First-principles data

crystal	system	functional	remark	result
methyl-functionalized amorphous SiO<sub>2</sub> (model of SiOCH) with 2.8 Si-CH<sub>3</sub>/nm² and 1.4 OH/nm²	reaction O-[C3H9Si]* + Si2Cl6 → O-Si(SiCl3)Cl2* + [C3H9Si]Cl at a full inhibitor layer of (dimethylamino)trimethylsilane (bound by SiMe3(NMe2) + H* → SiC3H9* + C2H7N; 0.7 per nm²), surface cell area 1.45 nm², p = 10 Pa	transition-state theory on HSE06-D3(BJ)//r²SCAN+rVV10	not checked against measurements; an unconfirmed saddle; one patch of a glass that a learned potential made; the slab may have a lower form; with estimated vibrations	log10 of the rate constant of the reaction from the adsorbed state in s⁻¹ (400 °C) -7.2
a-Al<sub>2</sub>O<sub>3</sub> with a surface OH coverage of 7.2 per nm²	reaction O-H* + WCl5 → O-WCl4* + HCl at a full inhibitor layer of bis(dimethylamino)dimethylsilane (bound by SiMe2(NMe2)2 + H* → SiC4H12N* + C2H7N; 1.8 per nm²), surface cell area 1.11 nm², p = 10 Pa	transition-state theory on HSE06-D3(BJ)//r²SCAN+rVV10	not checked against measurements; from a constrained structure, not a true saddle; one patch of a glass that a learned potential made; the slab has a lower form; the top may be a constrained point on the way into the layer; with estimated vibrations	log10 of the rate constant of the reaction from the adsorbed state in s⁻¹ (400 °C) 9.4
clean (111) surface of copper	reaction HfCl4 → HfCl3* + Cl* at a full inhibitor layer of butylphosphonic acid (bound by BuPO3H2 → PC4H10O3* + ½ H2; 5.4 per nm²), surface cell area 1.48 nm², p = 10 Pa	transition-state theory on rev-vdW-DF2//r²SCAN+rVV10	not checked against measurements; from a constrained structure, not a true saddle; the inhibitors move aside, over an unknown barrier; the top may be a constrained point on the way into the layer; with estimated vibrations	log10 of the rate constant of the reaction from the adsorbed state in s⁻¹ (250 °C) -19.6
a-HfO<sub>2</sub> with a surface OH coverage of 6.7 per nm²	reaction MoCl5 → MoCl4* + Cl* at a full inhibitor layer of butanethiol (bound by BuSH + OH* → C4H9S* + H2O; 3.3 per nm²), surface cell area 1.19 nm², p = 10 Pa	transition-state theory on HSE06-D3(BJ)//r²SCAN+rVV10	not checked against measurements; from a constrained structure, not a true saddle; one patch of a glass that a learned potential made; with estimated vibrations	log10 of the rate constant of the reaction from the adsorbed state in s⁻¹ (400 °C) 3.2
clean (110) surface of molybdenum	reaction MoCl5 → MoCl4* + Cl* at a full inhibitor layer of HCOOH (bound by HCOOH → CHO2* + ½ H2; 7.2 per nm²), less one molecule per cell,, surface cell area 1.54 nm², p = 10 Pa	transition-state theory on rev-vdW-DF2//r²SCAN+rVV10	not checked against measurements; from a constrained structure, not a true saddle; the inhibitors move aside, over an unknown barrier; with estimated vibrations	log10 of the rate constant of the reaction from the adsorbed state in s⁻¹ (400 °C) 6.4
clean (110) surface of tungsten	reaction HfCpCl3 → Hf(C5H5)Cl2* + Cl* (HfCpCl3 = trichloro(cyclopentadienyl)hafnium) at a full inhibitor layer of acetylacetone (enol) (bound by Hacac → C5H7O2* + ½ H2; 2.7 per nm²), surface cell area 1.48 nm², p = 10 Pa	transition-state theory on optB88-vdW//r²SCAN+rVV10	not checked against measurements; from a constrained structure, not a true saddle; with estimated vibrations	log10 of the rate constant of the reaction from the adsorbed state in s⁻¹ (250 °C) -5.2
amorphous Si3N4 with 4.3 NH2 and 4.3 NH per nm²	reaction N-H* + AlMe2(OiPr) → N-AlMe(OiPr)* + CH4 (AlMe2(OiPr) = isopropoxodimethylaluminium), 1.16 nm² cell, gas at 10 Pa	transition-state theory on rev-vdW-DF2//r²SCAN+rVV10	this method missed its lab check on sticking probabilities; its edge-sharing tetrahedra may be unusually reactive; one patch of a glass that a learned potential made; the slab has a lower form; with estimated vibrations	log10 of the rate constant of the reaction from the adsorbed state in s⁻¹ (250 °C) 1.4
hydroxylated m-ZrO<sub>2</sub>(-111) with 4.5 × 10¹⁴ bridging OH/cm²	reaction [C5H13O2Si]* + Ru(tmm)(CO)3 → [C5H13O2Si]Ru(tmm)(CO)2* + CO (Ru(tmm)(CO)3 = tricarbonyl(trimethylenemethane)ruthenium) at a full inhibitor layer of trimethoxy(propyl)silane (bound by Si(nPr)(OMe)3 + H* → SiC5H13O2* + CH4O; 2.3 per nm²), less one molecule per cell,, surface cell area 1.33 nm², p = 10 Pa	transition-state theory on HSE06-D3(BJ)//r²SCAN+rVV10	not checked against measurements; from a constrained structure, not a true saddle; with estimated vibrations	log10 of the rate constant of the reaction from the adsorbed state in s⁻¹ (250 °C) -23.5